Relaxed structures from a DFT study of atomic H adsorbed on Al/Ni-terminated NiAl(110) precovered with 5.3 Al(CH3) per nm²

They can include metastable forms and reference structures, such as a clean host or a free molecule. Learned potentials proposed many of the starting structures, and made any amorphous part.

A slab (Al37C5H16Ni32), relaxed in rev-vdW-DF2 with the first 32 atoms held:
90
Lattice="9.9787 0 0 -3.3262 9.408 0 0 0 22.5" pbc="T T F"
Ni 0 0 6
Al 2.495 0 6
Ni 4.989 0 6
Al 7.484 0 6
Al -0.832 2.352 6
Ni 1.663 2.352 6
Al 4.158 2.352 6
Ni 6.652 2.352 6
Ni -1.663 4.704 6
Al 0.832 4.704 6
Ni 3.326 4.704 6
Al 5.821 4.704 6
Al -2.495 7.056 6
Ni 0 7.056 6
Al 2.495 7.056 6
Ni 4.989 7.056 6
Al 0.832 1.176 8.037
Ni 3.326 1.176 8.037
Al 5.821 1.176 8.037
Ni 8.316 1.176 8.037
Ni 0 3.528 8.037
Al 2.495 3.528 8.037
Ni 4.989 3.528 8.037
Al 7.484 3.528 8.037
Al -0.832 5.88 8.037
Ni 1.663 5.88 8.037
Al 4.158 5.88 8.037
Ni 6.653 5.88 8.037
Ni -1.663 8.232 8.037
Al 0.832 8.232 8.037
Ni 3.326 8.232 8.037
Al 5.821 8.232 8.037
Al 4.147 2.342 10.047
Ni 3.329 4.703 10.048
Al 2.495 7.057 10.017
Al -0.832 9.397 10.017
Ni 0.009 0.002 10.076
Ni 4.993 0.002 10.057
Al 7.497 0.036 10.073
Ni 1.646 2.34 10.09
Ni 6.653 2.37 10.069
Al 9.141 2.353 10.11
Ni -1.66 4.703 10.078
Al 0.822 4.675 10.071
Al 5.831 4.732 10.065
Ni -0.013 7.045 10.066
Al 7.477 7.046 10.087
Ni 4.991 7.072 10.071
Ni 3.297 1.094 11.998
Ni 4.976 3.541 11.995
Ni 1.684 5.887 11.982
Ni 3.286 8.248 11.99
Al 0.806 1.175 12.12
Al 5.756 1.226 12.142
Al 2.577 3.49 12.137
Al 7.501 3.524 12.09
Al -0.827 5.878 12.102
Al 4.099 5.925 12.138
Al 0.881 8.185 12.146
Al 5.826 8.229 12.085
Ni -1.592 8.278 12.087
Ni 6.599 5.87 12.245
Ni 8.265 1.132 12.275
Ni 0.112 3.54 12.267
H 2.322 0.119 13.015
Al 5.712 4.508 13.993
Al 0.983 4.917 13.994
Al -2.437 7.105 14.008
Al 4.046 9.177 13.998
Al 9.091 2.41 14.089
C 5.507 4.309 15.94
C 1.327 5.243 15.904
C -2.291 7.412 15.947
C 3.831 8.784 15.914
H 2.031 6.082 16.012
C 9.029 2.428 16.066
H 3.646 7.707 16.053
H 5.062 3.332 16.184
H -1.695 8.315 16.153
H 4.84 5.092 16.338
H 2.963 9.326 16.325
H 8.044 2.115 16.441
H 1.77 4.358 16.387
H 6.696 7.542 16.408
H -0.2 1.728 16.474
H -0.729 3.423 16.477
H 6.469 4.391 16.469
H 0.411 5.505 16.455
H -1.802 6.563 16.45
H 4.714 9.062 16.507

A slab (Al37C5H16Ni32), relaxed in rev-vdW-DF2 with the first 32 atoms held:
90
Lattice="9.9787 0 0 -3.3262 9.408 0 0 0 22.5" pbc="T T F"
Ni 0 0 6
Al 2.495 0 6
Ni 4.989 0 6
Al 7.484 0 6
Al -0.832 2.352 6
Ni 1.663 2.352 6
Al 4.158 2.352 6
Ni 6.652 2.352 6
Ni -1.663 4.704 6
Al 0.832 4.704 6
Ni 3.326 4.704 6
Al 5.821 4.704 6
Al -2.495 7.056 6
Ni 0 7.056 6
Al 2.495 7.056 6
Ni 4.989 7.056 6
Al 0.832 1.176 8.037
Ni 3.326 1.176 8.037
Al 5.821 1.176 8.037
Ni 8.316 1.176 8.037
Ni 0 3.528 8.037
Al 2.495 3.528 8.037
Ni 4.989 3.528 8.037
Al 7.484 3.528 8.037
Al -0.832 5.88 8.037
Ni 1.663 5.88 8.037
Al 4.158 5.88 8.037
Ni 6.653 5.88 8.037
Ni -1.663 8.232 8.037
Al 0.832 8.232 8.037
Ni 3.326 8.232 8.037
Al 5.821 8.232 8.037
Al 9.139 2.341 10.046
Al -2.491 7.054 10.016
Al 4.16 9.396 10.017
Al 2.511 0.037 10.072
Al 4.157 2.349 10.112
Ni 6.641 2.338 10.093
Ni 1.665 2.372 10.067
Ni -1.662 4.702 10.051
Al 0.84 4.734 10.065
Ni 3.328 4.7 10.072
Al 5.811 4.672 10.072
Al 2.49 7.043 10.087
Ni 4.981 7.045 10.067
Ni 0.003 7.074 10.076
Ni -3.318 9.406 10.053
Ni 1.675 9.405 10.075
Ni 8.286 1.098 11.996
Ni -0.012 3.542 11.995
Ni 6.671 5.889 11.985
Ni -1.702 8.25 11.989
Al 0.769 1.228 12.136
Al 5.8 1.167 12.125
Al 2.512 3.525 12.088
Al 7.567 3.487 12.141
Al -0.891 5.925 12.138
Al 4.161 5.871 12.098
Al 0.841 8.232 12.091
Al 5.875 8.186 12.14
Ni 3.396 8.276 12.085
Ni 1.611 5.869 12.246
Ni 3.271 1.135 12.273
Ni 5.101 3.535 12.268
H 4.33 9.286 13.017
Al 0.718 4.51 13.994
Al 5.97 4.914 13.995
Al 2.548 7.11 14.008
Al -0.948 9.181 13.997
Al 4.101 2.406 14.089
C 0.509 4.317 15.941
C 6.307 5.236 15.906
C 2.732 7.393 15.947
C -1.174 8.796 15.913
H 7.048 6.043 16.018
C 4.039 2.433 16.066
H -1.389 7.726 16.055
H -0.045 3.396 16.181
H 3.477 8.176 16.157
H -2.025 9.364 16.324
H 3.066 2.088 16.445
H 6.703 4.336 16.402
H -0.054 5.169 16.355
H 5.396 5.545 16.442
H 1.774 7.703 16.395
H 4.813 1.764 16.478
H 4.225 3.438 16.47
H 1.48 4.277 16.458
H 3.051 6.472 16.46
H -0.284 9.05 16.507

A slab (Al37C5H16Ni32), relaxed in rev-vdW-DF2 with the first 32 atoms held:
90
Lattice="9.9787 0 0 -3.3262 9.408 0 0 0 22.5" pbc="T T F"
Ni 0 0 6
Al 2.495 0 6
Ni 4.989 0 6
Al 7.484 0 6
Al -0.832 2.352 6
Ni 1.663 2.352 6
Al 4.158 2.352 6
Ni 6.652 2.352 6
Ni -1.663 4.704 6
Al 0.832 4.704 6
Ni 3.326 4.704 6
Al 5.821 4.704 6
Al -2.495 7.056 6
Ni 0 7.056 6
Al 2.495 7.056 6
Ni 4.989 7.056 6
Al 0.832 1.176 8.037
Ni 3.326 1.176 8.037
Al 5.821 1.176 8.037
Ni 8.316 1.176 8.037
Ni 0 3.528 8.037
Al 2.495 3.528 8.037
Ni 4.989 3.528 8.037
Al 7.484 3.528 8.037
Al -0.832 5.88 8.037
Ni 1.663 5.88 8.037
Al 4.158 5.88 8.037
Ni 6.653 5.88 8.037
Ni -1.663 8.232 8.037
Al 0.832 8.232 8.037
Ni 3.326 8.232 8.037
Al 5.821 8.232 8.037
Al 7.499 0.008 10.012
Ni 6.65 2.353 10.045
Ni 4.965 7.06 10.046
Al 7.464 7.061 10.047
Ni 0.016 0.024 10.05
Al 2.513 0.029 10.057
Al 4.143 2.314 10.058
Al -0.829 2.392 10.082
Ni 1.656 2.374 10.067
Ni -1.672 4.727 10.133
Al 0.815 4.717 10.13
Ni 3.315 4.675 10.07
Al 5.818 4.713 10.055
Al 2.475 7.015 10.063
Ni -0.012 7.055 10.056
Ni 1.68 9.392 10.062
Ni 3.381 8.222 11.946
Ni 8.308 1.143 12
Ni 4.978 3.465 11.983
Ni 6.637 5.919 12.045
Ni -1.676 8.261 11.98
Al 5.883 1.119 12.137
Al 0.825 1.196 12.093
Al 2.468 3.534 12.102
Al 7.395 3.541 12.145
Al 4.212 5.825 12.131
Al 0.836 8.234 12.064
Ni 3.353 1.169 12.245
Al -0.857 5.951 12.174
Al 5.833 8.248 12.174
Ni -0.117 3.548 12.278
Ni 1.734 5.937 12.284
H 5.788 6.426 13.261
Al 9 2.154 14
Al 4.25 2.49 13.995
Al 2.629 7.339 13.977
Al -0.927 9.256 13.982
Al 0.867 4.689 14.097
C 8.707 1.804 15.914
C 4.464 2.713 15.938
C 2.871 7.751 15.885
C -1.063 8.996 15.929
H 8.061 0.921 16.034
H 2.967 8.84 16.019
C 0.943 4.702 16.073
H 4.979 3.66 16.164
H -1.779 8.193 16.162
H 3.797 7.287 16.264
H 1.922 0.505 16.433
H -0.33 1.603 16.447
H 5.067 1.891 16.358
H 8.216 2.659 16.407
H 1.948 4.965 16.434
H -0.088 8.725 16.363
H 3.495 2.716 16.461
H 0.67 3.729 16.506
H 0.238 5.451 16.471
H 2.038 7.399 16.509

A slab (Al37C5H16Ni32), relaxed in rev-vdW-DF2 with the first 32 atoms held:
90
Lattice="9.9787 0 0 -3.3262 9.408 0 0 0 22.5" pbc="T T F"
Ni 0 0 6
Al 2.495 0 6
Ni 4.989 0 6
Al 7.484 0 6
Al -0.832 2.352 6
Ni 1.663 2.352 6
Al 4.158 2.352 6
Ni 6.652 2.352 6
Ni -1.663 4.704 6
Al 0.832 4.704 6
Ni 3.326 4.704 6
Al 5.821 4.704 6
Al -2.495 7.056 6
Ni 0 7.056 6
Al 2.495 7.056 6
Ni 4.989 7.056 6
Al 0.832 1.176 8.037
Ni 3.326 1.176 8.037
Al 5.821 1.176 8.037
Ni 8.316 1.176 8.037
Ni 0 3.528 8.037
Al 2.495 3.528 8.037
Ni 4.989 3.528 8.037
Al 7.484 3.528 8.037
Al -0.832 5.88 8.037
Ni 1.663 5.88 8.037
Al 4.158 5.88 8.037
Ni 6.653 5.88 8.037
Ni -1.663 8.232 8.037
Al 0.832 8.232 8.037
Ni 3.326 8.232 8.037
Al 5.821 8.232 8.037
Al 4.16 2.351 10.04
Al 5.826 4.7 10.031
Al 2.505 7.05 10.011
Ni 1.663 9.398 10.048
Al 7.482 0.015 10.088
Ni 9.96 0.015 10.077
Ni 1.654 2.343 10.077
Ni 6.673 2.347 10.092
Al -0.836 2.363 10.119
Ni -1.654 4.706 10.07
Al 0.832 4.681 10.086
Ni 3.314 4.707 10.056
Ni 0.014 7.04 10.062
Al -2.478 7.082 10.065
Ni 4.996 7.071 10.061
Al -0.854 9.387 10.059
Ni 3.326 1.157 12.005
Ni 5.003 3.531 11.961
Ni 6.655 5.88 11.997
Al 0.806 1.182 12.091
Al 5.738 1.192 12.142
Al 4.244 5.836 12.142
Al -0.816 5.89 12.082
Ni 1.771 5.896 12.06
Al 0.83 8.225 12.074
Ni 3.29 8.155 12.057
Al 5.81 8.236 12.099
Al 2.565 3.481 12.153
Al 7.456 3.582 12.167
Ni 8.202 1.186 12.25
Ni 0.051 3.578 12.255
Ni -1.641 8.229 12.26
H 2.385 7.12 13.021
Al 2.574 0.176 14.001
Al 0.904 4.866 14.014
Al 7.366 6.903 13.993
Al 4.069 9.264 14.009
Al -0.783 2.316 14.078
C 2.802 0.351 15.947
C 1.144 5.34 15.909
C 7.228 6.676 15.944
C 3.675 8.901 15.902
H 1.316 6.424 15.999
H 2.962 8.066 15.976
C -0.712 2.294 16.059
H 3.334 1.283 16.193
H 6.519 5.871 16.191
H 2.024 4.827 16.329
H 0.066 8.917 16.345
H 6.554 0.371 16.395
H 0.271 2.617 16.433
H -1.774 6.422 16.385
H 6.879 7.601 16.43
H 1.835 0.358 16.474
H 9.059 1.296 16.471
H 8.511 2.985 16.469
H 0.274 5.078 16.528
H 4.576 8.619 16.469

A slab (Al37C5H16Ni32), relaxed in rev-vdW-DF2 with the first 32 atoms held:
90
Lattice="9.9787 0 0 -3.3262 9.408 0 0 0 22.5" pbc="T T F"
Ni 0 0 6
Al 2.495 0 6
Ni 4.989 0 6
Al 7.484 0 6
Al -0.832 2.352 6
Ni 1.663 2.352 6
Al 4.158 2.352 6
Ni 6.652 2.352 6
Ni -1.663 4.704 6
Al 0.832 4.704 6
Ni 3.326 4.704 6
Al 5.821 4.704 6
Al -2.495 7.056 6
Ni 0 7.056 6
Al 2.495 7.056 6
Ni 4.989 7.056 6
Al 0.832 1.176 8.037
Ni 3.326 1.176 8.037
Al 5.821 1.176 8.037
Ni 8.316 1.176 8.037
Ni 0 3.528 8.037
Al 2.495 3.528 8.037
Ni 4.989 3.528 8.037
Al 7.484 3.528 8.037
Al -0.832 5.88 8.037
Ni 1.663 5.88 8.037
Al 4.158 5.88 8.037
Ni 6.653 5.88 8.037
Ni -1.663 8.232 8.037
Al 0.832 8.232 8.037
Ni 3.326 8.232 8.037
Al 5.821 8.232 8.037
Al 0.82 4.721 10.047
Al 7.482 7.04 10.012
Ni -0.012 7.077 10.046
Ni 4.987 7.058 10.046
Al 2.527 0.032 10.062
Ni 5.013 0.02 10.07
Al 7.515 0.026 10.058
Al 9.126 2.325 10.057
Ni 1.659 2.364 10.055
Al 4.14 2.364 10.129
Ni 6.629 2.352 10.068
Ni 3.302 4.705 10.133
Al 5.784 4.688 10.082
Ni 8.298 4.681 10.051
Al 2.485 7.056 10.055
Ni -3.306 9.398 10.061
Ni -1.636 8.184 11.946
Ni -0.033 3.531 11.979
Ni 1.621 5.882 12.046
Ni 6.681 5.899 12
Ni 3.382 8.265 11.984
Al 0.831 1.171 12.063
Al 5.805 1.2 12.102
Al 7.463 3.528 12.094
Al 4.115 5.96 12.145
Al 0.901 8.199 12.131
Al 5.895 8.193 12.139
Ni 8.33 1.154 12.244
Al 2.419 3.528 12.173
Al -0.843 5.864 12.174
Ni 3.296 1.091 12.283
Ni 4.932 3.633 12.279
H 0.859 6.513 13.261
Al -0.715 2.489 13.982
Al 5.957 4.91 14
Al -1.056 9.188 13.976
Al 4.056 9.279 13.996
Al 4.179 2.326 14.097
C -0.505 2.7 15.928
C 6.186 5.309 15.913
C -1.364 8.825 15.885
C 3.91 9.013 15.939
H 6.833 6.191 16.034
H -2.352 8.358 16.017
C 4.177 2.251 16.072
H 0.133 3.568 16.156
H 3.157 8.242 16.169
H -0.609 8.12 16.27
H 4.284 1.217 16.434
H -0.048 1.806 16.381
H 8.5 2.858 16.419
H 5.218 5.524 16.394
H 4.873 8.68 16.358
H 2.001 0.324 16.505
H 6.948 0.532 16.46
H 3.221 2.642 16.46
H 4.983 2.852 16.515
H 6.654 4.476 16.46

A slab (Al37C5H15Ni32), relaxed in rev-vdW-DF2 with the first 32 atoms held:
89
Lattice="9.9787 0 0 -3.3262 9.408 0 0 0 22.5" pbc="T T F"
Ni 0 0 6
Al 2.495 0 6
Ni 4.989 0 6
Al 7.484 0 6
Al -0.832 2.352 6
Ni 1.663 2.352 6
Al 4.158 2.352 6
Ni 6.652 2.352 6
Ni -1.663 4.704 6
Al 0.832 4.704 6
Ni 3.326 4.704 6
Al 5.821 4.704 6
Al -2.495 7.056 6
Ni 0 7.056 6
Al 2.495 7.056 6
Ni 4.989 7.056 6
Al 0.832 1.176 8.037
Ni 3.326 1.176 8.037
Al 5.821 1.176 8.037
Ni 8.316 1.176 8.037
Ni 0 3.528 8.037
Al 2.495 3.528 8.037
Ni 4.989 3.528 8.037
Al 7.484 3.528 8.037
Al -0.832 5.88 8.037
Ni 1.663 5.88 8.037
Al 4.158 5.88 8.037
Ni 6.653 5.88 8.037
Ni -1.663 8.232 8.037
Al 0.832 8.232 8.037
Ni 3.326 8.232 8.037
Al 5.821 8.232 8.037
Ni 4.999 0.003 10.045
Al 4.154 2.353 10.044
Ni 3.328 4.71 10.048
Al 2.485 7.061 10.019
Al -0.827 9.405 10.036
Ni 0.001 0.001 10.064
Al 7.493 0.036 10.073
Al -0.827 2.341 10.125
Ni 1.645 2.348 10.086
Ni 6.659 2.373 10.067
Al 0.823 4.675 10.073
Al 5.832 4.736 10.068
Ni 8.32 4.687 10.065
Ni -0.01 7.041 10.051
Al 7.468 7.032 10.066
Ni 4.978 7.07 10.063
Ni 3.324 1.145 11.964
Ni 4.985 3.563 12.003
Ni 1.669 5.912 11.981
Ni -1.636 8.226 11.998
Ni 3.25 8.253 11.985
Al 5.758 1.233 12.139
Al 2.578 3.497 12.134
Al 7.505 3.526 12.091
Al -0.83 5.866 12.089
Al 4.091 5.937 12.142
Al 5.813 8.231 12.071
Al 0.867 1.118 12.171
Ni 6.613 5.89 12.247
Al 0.81 8.225 12.195
Ni 8.265 1.128 12.262
Ni 0.117 3.519 12.257
Al 5.733 4.541 13.998
Al 0.982 4.911 13.983
Al -2.389 7.214 13.984
Al 4.041 9.17 13.987
Al 9.1 2.391 14.08
C 5.533 4.349 15.946
C 1.321 5.23 15.895
C -2.275 7.446 15.936
C 3.834 8.771 15.902
H 2.033 6.062 16.006
H 3.663 7.691 16.037
C 9.024 2.424 16.056
H 5.085 3.374 16.194
H -1.686 8.342 16.185
H 4.87 5.135 16.343
H 2.96 9.299 16.316
H 8.044 2.091 16.428
H 1.752 4.34 16.38
H 0.405 5.502 16.442
H -1.79 6.579 16.412
H 6.704 7.551 16.385
H -0.19 1.75 16.476
H -0.763 3.43 16.456
H 6.498 4.429 16.47
H 4.714 9.057 16.495
